MgH2 in I41/amd, carriers: holes by PBEsol, with HSE06's band energies => acoustic phonons' share of the holes' resistance, to the nearest 5% 25 %, holes' density-of-states mass on HSE06's bands 1.08 mₑ